{"compound": "wurtzite ZnO", "system": "magnesium substitutional on zinc adjacent to a vacant zinc site, charge +1, spin 3/2, about Cs symmetry, nucleus: Zn with 4 O at 1.94 to 2.00 Å, 2.0 Å from the atom with the most spin, mean of 2 alike, the higher in isotropic coupling's size of 2 such", "method": "PBEsol on HSE06 geometries", "C_Q(⁶⁷Zn) [MHz]": 10.7, "∫(ρ↑ − ρ↓) dV over the atom's Voronoi cell [electrons]": 0.018}